Computed values

Q: What does rVV10 give for PbLiNaGeCl6 [R3, rhombohedral] (remark: doubtful: it includes the strain energy of another functional's geometry)?
A: The enthalpy of mixing ΔH_mix from the R3 end members Li2PbGeCl6 and Na2PbGeCl6 is 5.737 meV/atom.